Calculated properties

r²SCAN predicts that monoclinic Ir₂Zn₃Sn₅ (No. 4) has a net magnetization of 0.0 μB/atom.

r²SCAN predicts that tetragonal Co₂NbSi (No. 139) has a net magnetization of 0.7 μB/atom.